ordered In0.5Al1.5O3 (space group R3, no. 146), under biaxial strain of -1.5% in the (11-20) plane / PBEsol / computed band gap E_g: 3.71 eV
GeSi5N8 (space group Pm), -1% biaxial strain in the (001) plane / HSE06@PBE / computed band gap E_g: 5.72 eV
In2Ga3AlN6 (space group P3m1, no. 156) / PBE0 / computed band gap E_g: 2.23 eV
HfZr4CN4 (space group R-3m) / PBE / computed band gap E_g: 0.00 eV